First-principles data

hybrid DFT (HSE06) run on V_O near the a-HfO2/a-SiO2 interface, model 2, 0.3 Å from interface 1 on the amorphous HfO2 side (remark: one site in one model; a lower structure may be missing; this method missed its lab check) finished: transition level above valence band of amorphous HfO2 (+2/0) = 3.50 eV
HISS run on O-deficient site (V_O) with added H close to the a-HfO2/a-Al2O3 interface, 0.1 Å from interface 1 on the amorphous Al2O3 side (remark: one site in one model; the glass itself may hold the carrier; the same calculation in HSE06 missed its lab check) finished: transition level above valence band of amorphous HfO2 (+1/-1) = 5.81 eV